Computed values

At the r2SCAN level, an In atom (bonded to 6 O; 3.50 Å from the defect) at an O vacancy (charge 0; the missing O was bonded to 2 In and 2 Zn; nearest metals In at 1.7 Å, Zn at 1.8 Å, In at 2.4 Å, Ga at 3.0 Å and Zn at 3.5 Å) in glassy InGaZnO4 (remark: such values missed their lab check, which had only other elements; a learned potential made the glass; includes a lasting rearrangement of the glass) shows a ¹¹⁵In nuclear quadrupole coupling constant (C_Q) of 266 MHz and a quadrupolar asymmetry of 0.77.

According to HSE06 on r2SCAN geometries, an In atom (bonded to 7 O; to 6 O without the defect; 2.40 Å from the defect) at interstitial H (charge -1; as a hydroxyl; nearest metals Ga at 2.4 Å, In at 2.4 Å, Zn at 2.6 Å, In at 2.8 Å and In at 3.1 Å) in amorphous 10:1:1 indium-gallium-zinc oxide (remark: such values missed their lab check, which had only other elements; a learned potential made the glass; metals trap two of the electrons, and in HSE06 such forms are almost never as stable as charge +1; includes a lasting rearrangement of the glass) has a ¹¹⁵In nuclear quadrupole coupling constant (C_Q) of 97 MHz.

At the HSE06 on r2SCAN geometries level, an In atom (bonded to 6 O; 3.74 Å from the defect) at an O vacancy holding two H (charge +2; as one H on metal and a hydroxyl; the missing O was bonded to 1 In and 2 Ga; nearest metals Ga at 1.7 Å, Ga at 2.2 Å, In at 2.4 Å, In at 3.2 Å and Ga at 3.4 Å) in amorphous indium-gallium oxide (3:1 In:Ga) (remark: such values missed their lab check, which had only other elements; a learned potential made the glass; includes a lasting rearrangement of the glass) shows a ¹¹⁵In nuclear quadrupole coupling constant (C_Q) of -241 MHz.

According to r2SCAN, an In atom (bonded to 5 O and 1 H; to 6 O without the defect; 2.34 Å from the defect) at an O vacancy holding one H (charge +1; as H on metal; the missing O was bonded to 4 In; nearest metals In at 2.0 Å, In at 2.3 Å, In at 2.4 Å, In at 2.4 Å and In at 3.4 Å) in amorphous In-Ga-Zn oxide (In:Ga:Zn = 3:1:2) (remark: such values missed their lab check, which had only other elements; a learned potential made the glass; the structure isn't a minimum in HSE06; includes a lasting rearrangement of the glass) has a ¹¹⁵In nuclear quadrupole coupling constant (C_Q) of 151 MHz and a quadrupolar asymmetry of 0.42.

According to HSE06 on r2SCAN geometries, an In atom (bonded to 4 O; to 5 O without the defect; 3.64 Å from the defect) at interstitial H (charge -1; as H on metal; nearest metals In at 1.8 Å, Zn at 1.8 Å, In at 3.0 Å, Zn at 3.1 Å and Zn at 3.2 Å) in amorphous 2:1:2 indium-gallium-zinc oxide (remark: such values missed their lab check, which had only other elements; a learned potential made the glass; usually not the lowest form at this charge) has a ¹¹⁵In nuclear quadrupole coupling constant (C_Q) of 207 MHz.

According to LAK on r2SCAN geometries, an In atom (bonded to 5 O at 2.10 to 2.27 Å) in amorphous 4:2:3 indium-gallium-zinc oxide (pristine structure from quench run 1) (remark: such values missed their lab check, which had only other elements; a learned potential made the glass) has a ¹¹⁵In nuclear quadrupole coupling constant (C_Q) of -155 MHz.

At the r2SCAN level, an In atom (bonded to 6 O; 3.06 Å from the defect) at interstitial H (charge +1; as a hydroxyl; nearest metals Zn at 2.4 Å, In at 2.5 Å, In at 2.8 Å, In at 3.0 Å and In at 3.1 Å) in amorphous 5:1:3 indium-gallium-zinc oxide (remark: such values missed their lab check, which had only other elements; a learned potential made the glass) shows a ¹¹⁵In nuclear quadrupole coupling constant (C_Q) of -323 MHz and a quadrupolar asymmetry of 0.07.

According to r2SCAN, an In atom (bonded to 6 O; to 5 O without the defect; 3.32 Å from the defect) at interstitial H (charge -1; as a hydroxyl; nearest metals In at 2.6 Å, In at 2.7 Å, In at 2.8 Å, In at 2.8 Å and In at 3.1 Å) in glassy In2O3 (remark: such values missed their lab check, which had only other elements; a learned potential made the glass; it may ionize in a larger cell; metals trap two of the electrons, and in HSE06 such forms are almost never as stable as charge +1; includes a lasting rearrangement of the glass) has a ¹¹⁵In nuclear quadrupole coupling constant (C_Q) of -188 MHz and a quadrupolar asymmetry of 0.78.

According to HSE06 on r2SCAN geometries, an In atom (bonded to 5 O; to 6 O without the defect; 3.77 Å from the defect) at an O vacancy holding one H (charge -1; as H on metal; the missing O was bonded to 1 In and 2 Ga; nearest metals In at 1.5 Å, Ga at 1.7 Å, Ga at 2.7 Å, Ga at 3.5 Å and In at 3.7 Å) in amorphous indium-gallium oxide (1:1 In:Ga) (remark: such values missed their lab check, which had only other elements; a learned potential made the glass; metals trap two of the electrons, and in HSE06 such forms are almost never as stable as charge +1; the sign means little, as η is near 1) has a ¹¹⁵In nuclear quadrupole coupling constant (C_Q) of -243 MHz.

At the LAK on r2SCAN geometries level, an In atom (bonded to 6 O; 3.43 Å from the defect) at an O vacancy holding one H (charge +1; as H on metal; the missing O was bonded to 3 In and 1 Zn; nearest metals Zn at 1.8 Å, In at 2.1 Å, In at 2.3 Å, In at 2.6 Å and In at 3.4 Å) in amorphous In-Zn oxide (In:Zn = 2:1) (remark: such values missed their lab check, which had only other elements; a learned potential made the glass) shows a ¹¹⁵In nuclear quadrupole coupling constant (C_Q) of -98 MHz.

According to r2SCAN, an In atom (bonded to 5 O; 3.15 Å from the defect) at an O vacancy (charge +2; the missing O was bonded to 3 In; nearest metals In at 2.6 Å, In at 2.6 Å, In at 2.7 Å, In at 3.1 Å and In at 3.5 Å) in amorphous In-Ga-Zn oxide (In:Ga:Zn = 3:1:1) (remark: such values missed their lab check, which had only other elements; a learned potential made the glass) has a ¹¹⁵In nuclear quadrupole coupling constant (C_Q) of -111 MHz and a quadrupolar asymmetry of 0.77.

At the LAK on r2SCAN geometries level, an In atom (bonded to 5 O at 2.09 to 2.18 Å) in amorphous indium-gallium oxide (1:2 In:Ga) (pristine structure from quench run 1) (remark: such values missed their lab check, which had only other elements; a learned potential made the glass) shows a ¹¹⁵In nuclear quadrupole coupling constant (C_Q) of 208 MHz.